We ran PBE+D3(BJ) on an atomically thin sheet of hafnium tin sulfide HfSnS$_{4}$ (C2/m, monoclinic) (1L nanosheet) and found that its electron affinity (EA) is 6.20 eV.
We ran DFT-PBEsol on the (10-11) surface of SnGe2 (P-3m1) (3.4 Å film, hydrogen-capped) and found that its electron affinity (EA) is 4.08 eV.
We ran DFT-PBE on the (110) calcium metavanadate surface (C2/m, monoclinic) (3.5-Å-thick slab) and found that its electron affinity (EA) is 4.42 eV.
When the (010) hafnium titanate surface (P2$_{1}$/m, monoclinic) (3.8-Å-thick slab) is calculated with optB88-vdW, the electron affinity (EA) is 3.74 eV.
We ran DFT (LDA) on an atomically thin sheet of 4H-stannic selenide (P6$_{3}$mc, hexagonal) (1L nanosheet) and found that its electron affinity (EA) is 5.61 eV. When SnSe2 (P-3m1) is measured, the electron affinity is 5.18 eV (n-type).
We ran PW91 on the (100) face of indium aluminum phosphide In$_{2}$AlP$_{3}$ (I$\bar{4}$m2, tetragonal) (4.1-Å-thick slab) and found that its electron affinity (EA) is 3.51 eV.
When an atomically thin sheet of SSb$_{4}$Se$_{2}$Te$_{3}$ (Cm, monoclinic) (2L) is calculated with HSE06@PBE (remark: doubtful), the electron affinity (EA) is 4.11 eV.
When an atomically thin sheet of BrLiO$_{4}$ is calculated with DFT-HSE06, the electron affinity (EA) is 4.19 eV.
We ran DFT-r2SCAN on the (110) surface of Ca3CdO4 (P4/mmm) (9.5 Å film) and found that its electron affinity (EA) is 1.87 eV.
We ran PBE+D3(BJ) on the (11-20) surface of CdZnSe2 (P3m1) (6.3 Å film) and found that its electron affinity (EA) is 3.98 eV.
When the (110) β-cristobalite silicon(IV) oxide surface (I$\bar{4}$2d, tetragonal) (10.7-Å-thick slab) is calculated with PBE0@PBE, the electron affinity (EA) is 3.66 eV. Experiment gives SiO2 (phase not stated) an electron affinity of 0.9 eV.
When the (11$\bar{2}$0) Li$_{4}$SSe surface (R$\bar{3}$m, rhombohedral) (8.3-Å-thick slab) is calculated with PBE+D4, the electron affinity (EA) is 2.06 eV.